[PBE0-D3(BJ)//ωB97X-D3(BJ)] electron-induced cleavage of a free TiCl(OH) molecule into neutral TiCl, the OH⁺ fragment ion and 2 outgoing electrons (remark: not checked against measurements): thermochemical threshold energy at 0 K = 18.06 eV
[DFT-r2SCAN] amorphous In-Zn-O with In:Zn = 5:1, O atom (bonded to 4 In at 2.12 to 2.22 Å), defect-free quenched configuration #1 (remark: such values missed their lab check; a learned potential made the glass): quadrupole coupling C_Q of ¹⁷O = 0.74 MHz, field-gradient asymmetry η = 0.64
[CCSD(T)//ωB97X-D3(BJ)] ligand-exchange pathway from SiH3N(CH3)2 + BCl3 to SiH2ClN(CH3)2 + BHCl2 in the gas phase (remark: not checked against measurements): activation enthalpy at 298 K (from separated reactants, singlet path) = 46.1 kJ/mol
[r²SCAN+rVV10] Hf(OtBu)4 adsorbed on hydroxylated α-Al2O3(0001), with 15.3 bridging OH per nm², coverage 0.73 × 10¹⁴ cm⁻², molecular state (remark: not checked against measurements): adsorption energy (negative if bound) = -1.12 eV
[PBEsol (partly with r²SCAN force constants) + T-matrix and Boltzmann transport] rutile germanium oxide, antimony incorporated on the germanium sublattice, +1 charge state, 1 × 10²⁰ defects per cm³, excluding scattering by free carriers, isotropic average (remark: the same calculation in r2SCAN missed its lab check on dopants that give free carriers): lattice thermal conductivity at 300 K (with only the defect's mass change) = 41.1 W/(m K)
[scalar-relativistic Hartree-Fock] Cs–Hg pair (neutral atoms, isolated), zero of energy at infinitely separated atoms, lowest electronic state obtained (remark: not checked against measurements): interaction energy (0.4 Å apart) = 9232.9 eV, interaction energy (0.45 Å apart) = 6482.9 eV, interaction energy (0.5 Å apart) = 4712.6 eV, interaction energy (0.6 Å apart) = 2650.6 eV, interaction energy (0.7 Å apart) = 1546.2 eV, interaction energy (0.8 Å apart) = 947.6 eV
[PBEsol ΔSCF on r²SCAN+rVV10 geometries] a-HfO2 (6.7 OH/nm²), C atom (bonded to 3 H and N; one of 6 alike) of intact adsorbed HfCp(NMe2)3, adsorbed at a surface density of 0.84 × 10¹⁴ per cm² (remark: not checked against measurements; one small patch, and a learned potential made the glass; at best metastable, as a reacted form is lower; a bond of the surface opens): core-level C 1s binding-energy shift (relative to C bonded to 3 H and N in gaseous HfCp(NMe2)3) = -0.75 eV
[HSE06-D3(BJ)//r²SCAN+rVV10] InGaZnO4 (amorphous, bare surface), reaction H2 → H* + H* (dissociative adsorption), 1.16 nm² supercell (remark: a product with both H on O may be much lower; one patch of a glass that a learned potential made): calculated gap of the thin slab with its surface states (with the products adsorbed) = 2.86 eV
[RPBE] single Ru adatom on a pseudomorphic monolayer Ru film on Ta(110) (remark: not checked against measurements; the adatom is partly embedded, or the surface buckles under it; the clean slab's structure differs between functionals; the added element's arrangement is assumed): hopping diffusion barrier in the easiest direction = 0.443 eV
[DLPNO-CCSD(T)/CBS//B3LYP-D4 plus ωB97M-V/SMD solvation] aqueous Si-C hydrolysis of low-k OSG (cluster model Si(CH3)3-CH3), 3 further explicit waters, in pure water, dissociative path (remark: this method missed its lab check; the change with temperature is unreliable): log10 of the Eyring rate per bond in s⁻¹ (80 °C, in pure water) = -22.6, log10 of the Eyring rate per bond in s⁻¹ (160 °C, in pure water) = -17.3
[r²SCAN-D4//ωB97X-D3(BJ)] the gas-phase oxidative addition Mo(CH2CHCH2)Cp(CO) + H2O → MoH(CH2CHCH2)Cp(OH)(CO) (remark: the same calculation in ωB97M-V missed its lab check on activation energies; part of the path wasn't followed, so the barrier may be higher): activation enthalpy at 298 K (from separated reactants, singlet path) = 0.1 kJ/mol
[r²SCAN-D4//PBE0-D3(BJ)] gas-phase reaction Rh(EtCp)(chd) → Rh(cyclo[CH2CHCHCHCHCH]) + EtCpH, EtCpH: 1-ethylcyclopentadiene, chd: 1,3-cyclohexadiene (remark: the same calculation in ωB97M-V missed its lab check on main-group barriers; the saddle lies below the separated products): activation enthalpy at 298 K (one step) = 260.8 kJ/mol
[HSE06 on r²SCAN geometries] am-Ga2O3, Ga atom (bonded to 4 O; to 5 O without the defect; 2.95 Å from the defect) at an O vacancy (charge 0; the missing O was bonded to 3 Ga; nearest metals Ga at 1.3 Å, Ga at 1.7 Å, Ga at 3.0 Å, Ga at 3.2 Å and Ga at 3.3 Å) (remark: such values missed their lab check; a learned potential made the glass; includes a lasting rearrangement of the glass): quadrupole coupling C_Q of ⁷¹Ga = 19.7 MHz
[PBEsol on r²SCAN geometries] Ti on Ta's site in amorphous Ta2N, mean over sites (remark: not checked against measurements; a learned potential made the glass): substitution energy (against bulk Ti and bulk Ta) = -0.94 eV
[optB88-vdW//rev-vdW-DF2] reaction cyclo[CH2CH2CHCHCH]* → CpH* + H* on Si-terminated HfSi(210) (axes b < c < a) (remark: the same calculation in rev-vdW-DF2 missed its lab check): activation barrier from the adsorbed reactant = 0.60 eV
[DFT-HSE06] oxygen interstitial close to the amorphous Al2O3/amorphous InGaZnO4 interface, within amorphous InGaZnO4, 2.3 Å off interface 1, attached to 2 O in charge state q = +2, to 2 Ga and 1 Zn in charge state q = -2, electron chemical potential at the VBM of a-InGaZnO4, O2 molecules as reference (remark: one site in one model; includes a wider rearrangement of the stack; not checked against measurements): formation energy (charge +2) = -1.16 eV
[DFT-r2SCAN] SrAuIn (space group Pnma), lattice parameters b < a < c: lattice constant a = 7.727 Å, lattice constant b = 4.806 Å, lattice constant c = 8.493 Å
[harmonic transition-state theory on optB88-vdW//rev-vdW-DF2] the reaction RuO4* → RuO3* + O* on Ru(10-15) (remark: the same calculation in rev-vdW-DF2 missed its lab check on barriers; it probably has a faster way to split): log10 of the forward rate constant in s⁻¹ (200 °C) = 11.9, log10 of the forward rate constant in s⁻¹ (300 °C) = 12.1, log10 of the forward rate constant in s⁻¹ (400 °C) = 12.2, log10 of the backward rate constant in s⁻¹ (300 °C, per site at unit coverages) = 3.8, log10 of the reaction probability per collision from the gas (300 °C) = 0.0
[DFT-PBEsol] yttrium-doped Al0.75Sc0.25N, hexagonal BN-like polymorph with planarity enforced, 4.17% cation-site doping, fully relaxed, single Al34Sc12Y2N48 SQS (remark: not checked against measurements): energy relative to the wurtzite phase = 89.7 meV per formula unit
[harmonic transition-state theory on r²SCAN+rVV10//rev-vdW-DF2] Ta(NH2)Cl2* + CH3* formation from Ta(CH3)(NH2)Cl2* on the (10-11) plane of ε-TaN with a terminating N layer (remark: the same calculation in rev-vdW-DF2 missed its lab check on barriers; the barrier may be too low, as DFT didn't follow the whole path): log10 of the forward rate constant in s⁻¹ (200 °C) = 6.3, log10 of the forward rate constant in s⁻¹ (300 °C) = 7.5, log10 of the forward rate constant in s⁻¹ (400 °C) = 8.4, log10 of the backward rate constant in s⁻¹ (300 °C, per site at unit coverages) = 2.8
[DFT-PBEsol] hydroxylated wurtzite ZnO(0001), with 5.6 bridging OH per nm², band of the O-H stretch of OH bonded to three Zn (2 modes per cell) at the reacting site before the step O-H* + SiMe3(NMe2) → O-SiMe3* + HNMe2, 1.1 nm² cell (remark: the slab has an unscreened polarization field): mean length of the stretching bonds = 0.971 Å
[r²SCAN+rVV10] clean MgO(100), C atom (bonded to 3 H and Al; one of 2 alike) of intact adsorbed AlMe2Cl, adsorbed at a surface density of 0.71 × 10¹⁴ per cm²: shortest bond length C-H = 1.09 Å, longest bond length C-H = 1.10 Å, bond length C-Al = 1.97 Å, height above the adsorbate-free surface's top heavy atom = 2.9 Å
[r²SCAN-D4//ωB97X-D3(BJ)] gas-phase abstraction Ni(acac)2 + H → Ni(CH3C(O)CHC(CH2)O)(acac) + H2, acac: acetylacetonate (remark: the same calculation in ωB97M-V missed its lab check on activation energies; a ground state's spin is unsure): activation enthalpy at 298 K (from separated reactants, quartet path) = -3.9 kJ/mol
[B3LYP-D4/C-PCM] second transition state in the aqueous cleavage of the Si-N bond of SiH3-NHSiH3 (a cluster model of hydrogen-rich nitride or polysilazane) by HF, 3 further explicit waters, etchant at 1 mol/L, associative path; at this point: Si-N breaks: Si-N distance (bond to the leaving group) = 2.900 Å, magnitude of the imaginary frequency = 132 cm-1
[r²SCAN on HSE06 geometries] rutile stannic oxide, complex formed by fluorine incorporated on the oxygen sublattice and a tin vacancy, charge -2, spin 1/2, about C1 symmetry, nucleus: Sn with 6 O at 2.02 to 2.08 Å, 2.07 Å from the atom with the most spin: net spin on the atom (in its Voronoi cell) = -0.007 electrons
[r²SCAN ΔSCF on HSE06 geometries] SiO2/Si(110) stack (structure 2), Si atom (bonded to 4 Si at 2.35 to 2.36 Å; 9.5 Å into the Si from the interface) in a stack (remark: atoms' shifts narrowly missed their lab check; one small model of the interface; the frozen core made Si's shifts 12% too large in test molecules): core-level Si 2p binding-energy shift (relative to the mean line inside the Si) = 0.01 eV
[HSE06 on r²SCAN geometries] heavily N-doped Si3Ge (P-4m2) with 2.08% substitution on the Si sublattice (7.5×10²⁰ cm⁻³), ordered alloy, periodic array of neutral dopants, site beside 4 Si, at the undoped r2SCAN lattice, site symmetry m, no spin-orbit coupling (remark: not checked against measurements): share of the conduction band edge on N = 0.0 %, spin splitting of the conduction band edge (minority minus majority) = 0.016 eV
[ωB97M-V//ωB97X-D3(BJ)] gas-phase dissociation MeSO3H⁻ (in loosely held pieces) → CH2SO2OH⁻ + H, parent molecule: methanesulfonic acid (remark: not checked against measurements): dissociation energy at 0 K = 2.17 eV
[ωB97M-V//ωB97X-D3(BJ)] gas-phase EI fragmentation pathway Pt(CO)2(PF3) + e⁻ → [Pt(CO)2]⁺ + PF3 + 2e⁻ (remark: not checked against measurements; far from the other functionals): thermochemical threshold energy at 0 K = 9.76 eV
[DFT-r2SCAN] SrZn2 (space group Imma), after r2SCAN structural relaxation, unit cell with a < c < b: mean Fermi velocity = 5.64 ×10⁵ m/s
[rev-vdW-DF2] Pt(CH3)(CO)2 on the silicon-terminated PtSi(011) surface, Miller index referred to axes b < a < c: net Bader charge on the adsorbate = -0.20 e, work function change on adsorption (one adsorbate per 1.58 nm²) = -0.22 eV, highest harmonic wavenumber of the adsorbate = 3078 cm-1
[PBEsol + non-self-consistent spin-orbit coupling on rescaled r²SCAN geometries] Mo (space group Im-3m), free-standing 1.73 nm thick (100) film, 11 atomic layers, 300 K, current along [001] (remark: not checked against measurements): ballistic conductance per width (Fermi level shifted by -0.2 eV) = 15.8 G₀/nm, ballistic conductance per width (Fermi level shifted by -0.1 eV) = 17.0 G₀/nm, ballistic conductance per width (Fermi level shifted by +0.1 eV) = 19.9 G₀/nm, ballistic conductance per width (Fermi level shifted by +0.2 eV) = 21.2 G₀/nm